Computed values

With HISS, we obtain for the (100) facet of LaPtGe$_3$ (#10) (8.5 Å film) (remark: doubtful: it includes the strain energy of another functional's geometry) a surface energy of 1.2 J/m2.
Calculations on the (110) facet of Ag$_2$Cu (#69) (7.6 Å film) with GGA-PBEsol yield a surface energy of 1.4 J/m2.
With r2SCAN+D3(BJ)-ATM, we obtain for the (100) surface of K2RuCl4Br2 (I4/mmm) (10.4 Å thick film) a surface energy of 0.2 J/m2.
With r²SCAN, we obtain for the (010) facet of Li$_3$OsO$_4$ (#12) (7.2 Å film) (remark: not the ground state) a surface energy of 1.1 J/m2.